A surface Zn atom (bonded to 4 O; 2.6 Å below the surface's top heavy atom; one of 8 alike) of hydroxylated wurtzite ZnO(10-10), with 3.0 terminal OH, 3.0 bridging OH and 3.0 H2O per nm² was studied in r²SCAN+rVV10, where its shortest Zn–O bond length equals 1.93 angstrom and its largest bond length d(Zn–O) equals 2.04 angstrom.